Simulation summary

| formula | system | theory | new In-As bond length in the product [angstrom] | new C-Ga bond length in the product [angstrom] |
|---|---|---|---|---|
| clean (110) surface of GaAs | reaction InMe3 → InMe2* + Me* (dissociative adsorption), 1.35 nm² surface cell | r²SCAN+rVV10 | 2.64 | 1.97 |